magnesium hexafluorostannate (R-3), (11-20) surface, 10.6 Å film; r2SCAN+SOC (remark: doubtful: it includes the strain energy of another functional's geometry); surface formation energy: 0.8 J/m^2
PdZn3 (I4/mmm), (100) surface, 7.4 Å film; LDA (remark: doubtful: it includes the strain energy of another functional's geometry); surface formation energy: 1.6 J/m^2
Sr2Bi2O2Se3 (C2/m), (010) surface, 6.1 Å film; PET-OMAD-S (machine-learned potential); surface formation energy: 0.8 J/m^2
Ir2Co (C2/m), (100) surface, 4.7 Å film; PBEsol+SOC (remark: doubtful: it includes the strain energy of another functional's geometry); surface formation energy: 3.2 J/m^2
Sc5GeTe4 (I4/m), (100) surface, 9.1 Å film; LDA (remark: doubtful: it includes the strain energy of another functional's geometry); surface formation energy: 1.0 J/m^2
Ga2AlSb3 (Cmc2_1), (100) surface, 6.5 Å film; r²SCAN; surface formation energy: 0.5 J/m^2
Ti3Au4Al (I4/mmm), (100) surface, 4.4 Å film; PBEsol; surface formation energy: 1.5 J/m^2
ZrCoGe (Pnma), (010) surface, 5.8 Å film; optPBE-vdW (remark: doubtful: it includes the strain energy of another functional's geometry); surface formation energy: 2.1 J/m^2
ScIrO4 (P2_1/c), (010) surface, 7.6 Å film; r²SCAN; surface formation energy: 1.7 J/m^2
Mn2CoSn (F-43m), (110) surface, 6.3 Å film; PBEsol (remark: doubtful: the cells may be in different spin or electronic states, so their differences needn't come from the stated change); surface formation energy: 1.9 J/m^2
Sc3Ru2Ir (P4/mmm), (110) surface, 6.7 Å film; PET-OMAD-S (machine-learned potential); surface formation energy: 2.1 J/m^2
Sc2IrPt (P4/mmm), (110) surface, 9.1 Å film; PBEsol; surface formation energy: 1.6 J/m^2
CuCdAlTe3 (Cm), (010) surface, 6.5 Å film; HSE06; surface formation energy: 0.3 J/m^2
ordered Sc0.5Al0.5N (P3m1), (11-20) surface, 5.0 Å film; optB88-vdW (remark: doubtful: it includes the strain energy of another functional's geometry); surface formation energy: 2.0 J/m^2
Pd8Au3 (C2/m), (001) surface, 9.7 Å film; HSE06 (remark: doubtful: it includes the strain energy of another functional's geometry); surface formation energy: 1.5 J/m^2
Fe2Hf3Si4 (C2/m), (010) surface, 5.8 Å film; HSEsol (remark: doubtful: it includes the strain energy of another functional's geometry); surface formation energy: 1.8 J/m^2
Ta5NbMo6 (Immm), (001) surface, 6.8 Å film; r²SCAN; surface formation energy: 3.0 J/m^2
YNiCuSi2 (I-4m2), (100) surface, 9.8 Å film; LDA (remark: doubtful: it includes the strain energy of another functional's geometry); surface formation energy: 2.1 J/m^2
scheelite ErCrO4, (001) surface, 5.6 Å film; HSE06 (remark: doubtful: it includes the strain energy of another functional's geometry); surface formation energy: 0.5 J/m^2
Ca3Pd2Au (P4/mmm), (110) surface, 7.4 Å film; PBEsol; surface formation energy: 0.8 J/m^2
V4Cr5 (I4/mmm), (110) surface, 18.3 Å film; PET-OMat-S (machine-learned potential); surface formation energy: 2.8 J/m^2
RaCd2P2 (I4/mmm), (100) surface, 8.5 Å film; r²SCAN; surface formation energy: 0.8 J/m^2
Ni3In (P63/mmc), (10-10) surface, 13.7 Å film; r²SCAN (remark: doubtful: it includes the strain energy of another functional's geometry); surface formation energy: 1.4 J/m^2
TaAl (I4_1/amd), (100) surface, 9.8 Å film; PET-OMAD-S (machine-learned potential); surface formation energy: 2.3 J/m^2